Calculated properties

A neutral N monovacancy in Zr$_{2}$N$_{2}$Te [P$\bar{3}$m1] (periodic cell with 30 atoms) was studied in DFT-r2SCAN, where its DOS near E$_{F}$ (about ±0.4 eV) equals 0.185 states/eV per atom.
Within SOGGA, Pt-site Cd in L12 Pt$_{3}$In [Pm$\bar{3}$m] (sublattice concentration 1/24) is found to have a DOS near E$_{F}$ (about ±0.4 eV) of 0.612 states/eV per atom.
A (010) slab of B$_{4}$P$_{2}$AsSb [Cm] (6.7 Å thin film) was studied in DFT-HSE06, where its computed smallest direct gap equals 1.539 eV.
Within rVV10, a sheet of ZrSeTe [P63mc] (3 layers) is found to have an electron work function of 5.03 eV.
A neutral Pt-on-Zn antisite in PtZn2Al [P63/mmc] (32-atom cell, from the pure elements) was studied in PET-MAD-S 1.6 (machine-learned potential), where its ΔE$_{f}$ equals -0.64 eV.
S-site Br in Y$_{4}$PSe$_{2}$S [P2/m] (sublattice concentration 1/4) was studied in DFT-HSE06, where its energy of substitution equals 2.49 eV.
Within MACE-MPA-0 (machine-learned potential), As substituting for Se (site 2 of 3) in MgCd7Se6Te2 [C2] (1 in 18) is found to have an energy of substitution of 1.33 eV.
Si-site C in hexagonal tungsten disilicide [P6$_{2}$22] (sublattice concentration 1/18) was studied in DFT-PBEsol, where its computed energy of the lowest unoccupied state relative to the highest occupied state equals 0.000 eV.
Within BEEF-vdW, the (110) surface of Co5InAl4 [P4/mmm] (8.0 Å film) is found to have a DOS near E$_{F}$ (about ±0.2 eV) of 0.817 states/eV per atom.
Within DFT-HSE06, Ca$_{2}$MnI$_{6}$ [R$\bar{3}$] is found to have a maximum atom-resolved spin moment of 4.552 μB.
Cu-site Te (site 1 of 2) in copper thiophosphate [Pmn2$_{1}$] (sublattice concentration 1/12) was studied in vdW-DF-C09, where its total spin magnetic moment of the cell equals 1 μB and its maximum atom-resolved spin moment equals 0.466 μB.
Within DFT-r2SCAN, Ag substituting for Ni (8-fold site) in Ni3Sb2As2 [P21/c] (1 in 12) is found to have an energy of substitution of 1.63 eV.
Li$_{9}$Mg$_{2}$CoO$_{3}$ [P$\bar{3}$m1] was studied in DFT-PBEsol, where its formation energy per atom equals -0.70 eV per atom.
Within r2SCAN-L, Fe$_{2}$SSe [P4mm] is found to have a computed band gap E$_{g}$ of 0.00 eV.
The (110) surface of Y4RuCu3 [P4/mmm] (4.8 Å film) was studied in r2SCAN+SOC, where its electron work function equals 3.19 eV.
Within r2SCAN+D3(BJ), a two-dimensional structure of Al$_{2}$Se$_{5}$ [C2/m] (4-layer) is found to have an energy of cleavage of 0.31 J/m^2.
Within MS1, a neutral In monovacancy (site 3 of 6) in a sheet of In$_{6}$Ga$_{2}$TeSe$_{7}$ (periodic cell with 32 atoms) (remark: doubtful) is found to have a total spin magnetic moment of the cell of 0.333 μB and a maximum atom-resolved spin moment of 0.044 μB.
Within DFT-PBEsol, V5Mo2 [C2/m] is found to have a formation energy per atom of -0.09 eV per atom.
Within DFT-PBEsol, Ni-site Pt in Co$_{3}$Ni$_{3}$Cu [P6$_{3}$/m] (sublattice concentration 1/12) is found to have a DOS near E$_{F}$ (about ±0.4 eV) of 1.137 states/eV per atom, a DOS spin polarization near E$_{F}$ of -67.31 %, a total spin magnetic moment of the cell of 27.34 μB and a maximum atom-resolved spin moment of 1.718 μB.
Within DFT-r2SCAN, a (110) slab of SnGe$_{2}$Se$_{2}$Te [Cmc2$_{1}$] (5.7 Å thin film) is found to have an E$_{vac}$ − E$_{CBM}$ of 3.53 eV.
A (001) slab of ZrNiGe [Pnma] (10.9 Å thin film) was studied in DFT-HSE06, where its electron work function equals 3.35 eV.
Within DFT-r2SCAN, the (110) surface of Sc8Hf2Zr [P-1] (8.6 Å film) is found to have a DOS near E$_{F}$ (about ±0.2 eV) of 1.598 states/eV per atom.
A (001) slab of MgTi$_{4}$N$_{5}$ [Immm] (7.5 Å thin film) was studied in HISS (remark: doubtful: it includes the strain energy of another functional's geometry), where its γ$_{surf}$ equals 3.42 J/m^2.
Within DFT-r2SCAN, a (110) slab of ScHfIrPd [F$\bar{4}$3m] (11.5 Å thin film) is found to have a γ$_{surf}$ of 1.49 J/m^2.
C-site B (site 3 of 5) in W$_{2}$TiSi$_{2}$C$_{5}$ [R3m] (sublattice concentration 1/20) was studied in DFT-r2SCAN, where its DOS near E$_{F}$ (about ±0.4 eV) equals 0.353 states/eV per atom.
Within DFT-PBEsol, LaRhSn3 [I4mm] is found to have a formation energy per atom of -0.70 eV per atom.
Within r2SCAN+rVV10, neutral Ru on the Pt site in Ru$_{2}$CoPtAl$_{4}$ [Cmmm] (periodic cell with 32 atoms) is found to have a DOS near E$_{F}$ (about ±0.4 eV) of 0.442 states/eV per atom, a DOS spin polarization near E$_{F}$ of -6.13 %, a total spin magnetic moment of the cell of 1.662 μB and a maximum atom-resolved spin moment of 0.978 μB.
A (10$\bar{1}$0) slab of Mn$_{2}$AlO$_{6}$ (~8 Å thick, indexed on the ordered crystal's axes, outermost Mn replaced by Zn) was studied in DFT-r2SCAN, where its total magnetic moment per atom equals 0.22 Bohr magnetons per atom.
Within DFT-PBEsol, a neutral Mn monovacancy in K$_{2}$MnI$_{5}$ [I4mm] (periodic cell with 32 atoms) (remark: doubtful) is found to have a computed largest energy gap near the Fermi level of 0.256 eV.
Within DFT-HSE06, titanium orthosilicate [P6$_{3}$mc] is found to have a unit cell dimension a of 5.567 Å, a c-axis length of 9.079 Å, a theoretical density of 1.907 g/cm3, an average nearest-neighbor distance of 1.646 Å and a separation of the closest pair of atoms of 1.617 Å.
Ti4Cu5Ag [Cmmm] was studied in HISS (remark: doubtful: the cell and its end members may not have kept one structure), where its mixing energy relative to Ti$_{2}$Cu$_{3}$ and Ti$_{2}$Ag$_{3}$ in the I4/mmm structure equals 37.78 meV/atom.
A (101) slab of ThCr2Si2-type BaRu$_{2}$As$_{2}$ [I4/mmm] (11.8 Å thin film) was studied in PET-OMat-S (machine-learned potential), where its γ$_{surf}$ equals 1.12 J/m^2.